Simulation summary

When Cd₃Sn₃S₄Se₂ (C2/m) is calculated with HSE06 hybrid DFT, the calculated Eg is 0.60 eV.